Calculated properties

When the (100) ordered GaAs0.8Sb0.2 surface in Imm2 (d_slab = 8.2 Å) is calculated with DFT-PBE, the electron affinity (EA) is 3.88 eV.
When the (11-20) ordered Hg0.5Zn0.5Te surface in R3m (d_slab = 4.4 Å) is calculated with DFT-PBEsol, the electron affinity (EA) is 3.51 eV.